compound	space group	method	result
Al$_{3}$Hf$_{5}$Zr	P6$_{3}$/mcm, no. 193	r²SCAN	nearest-neighbour bond length d(Hf–Al) 2.78 Å; nearest-neighbour Hf–Hf distance 2.95 Å; nearest-neighbour Zr–Zr distance 2.95 Å
CsGa$_{2}$H$_{8}$K	R$\bar{3}$, no. 148	r²SCAN	nearest-neighbour bond length d(Ga–H) 1.58 Å; nearest-neighbour bond length d(K–H) 2.74 Å; nearest-neighbour bond length d(Cs–H) 3.21 Å
Ti2NbTe	P4/mmm	r²SCAN	λ at the reflectance dip 470 nm; reflectance R(λ$_{dip}$) 48 %
NaNpO$_{6}$Ta	P$\bar{3}$1c, no. 163	r²SCAN	electron effective mass for density of states calculations 16 mₑ; effective density of states at the conduction band edge at 300 K 1.6e+21 cm^-3; splitting between the lowest CB and the next like-spin CB 0.00 eV; energy offset to the CBM of the other spin channel 0.10 eV; m$_{h}$* (DOS) 25 mₑ; N$_{V}$ (300 K) 3.1e+21 cm^-3
C$_{8}$H$_{3}$B$_{2}$Br$_{4}$MnO$_{3}$	P$\bar{1}$, no. 2	HSE	calculated VBM–CBM gap 3.89 eV
MoTa$_{2}$V	Fm$\bar{3}$m, no. 225	r²SCAN	λ at the reflectance dip 500 nm; reflectance R(λ$_{dip}$) 48 %
Ir$_{4}$RhY$_{5}$	P4/mmm, no. 123	r²SCAN	rhodium electric field gradient (V$_{zz}$) -1.72 ×10²¹ V/m²; Rh quadrupolar asymmetry parameter η$_{Q}$ 0.00
Ag$_{3}$LaSr	Cmcm, no. 63	r²SCAN	d(log moment)/d(log volume) -0.23; bulk modulus B 42.8 GPa
BiK$_{2}$Li$_{4}$Sb	Pmm2, no. 25	r2SCAN+rVV10	formation energy from the elements -0.64 eV per atom
orthorhombic Nd$_{3}$InS$_{6}$	Pnnm, orthorhombic	r2SCAN shifted to the HSE06 gap	refractive index for 589 nm light polarised parallel to the a-axis 2.84; index of refraction along b at a wavelength of 589 nm 2.97; index of refraction for c-polarized light (589 nm) 2.89
F$_{6}$PdZr	R$\bar{3}$, no. 148	r2SCAN shifted to the HSE06 gap	ordinary refractive index at 589 nm 1.57; index of refraction for c-polarized light (589 nm) 1.58
MgZn2O3	P-3m1	r²SCAN	average Bader volume of Mg 4.5 Å^3; average Bader volume of Zn 8.5 Å^3; average Bader volume of O 12.0 Å^3
Mn2RhCu	Pmm2	r²SCAN	unscreened Drude plasma frequency ħω_p 3.32 eV; smallest principal Drude plasma energy ħω_p 2.57 eV; energy of the lowest plasmon mode 11.06 eV; solar absorptance of an opaque sample 41 %; T$_{vis}$ of a 10 nm film 17 %; hyperbolic window width 0.00 eV
C$_{2}$H$_{5}$CdN$_{3}$O$_{5}$S	P$\bar{1}$, no. 2	r2SCAN+rVV10	shear modulus μ 9.9 GPa; Young's modulus of elasticity 26.1 GPa; Poisson coefficient 0.32; density 2.62 g cm⁻³; bulk modulus B 21.5 GPa; universal anisotropy index A^U 7.0
Ba$_{2}$Cu$_{6}$O$_{13}$Sr$_{2}$Y$_{2}$	Fmm2, no. 42	r2SCAN+U	formation energy from the elements -2.14 eV per atom
Bi$_{2}$PbSe$_{4}$	R$\bar{3}$m, no. 166	r2SCAN + spin-orbit coupling	valence-band spin splitting 0.00 meV; valence-band linear Rashba/Dresselhaus spin-splitting coefficient 0.00 eV Å; spin-orbit-induced spin splitting in the conduction band 0.00 meV; CB spin-splitting coefficient α 0.00 eV Å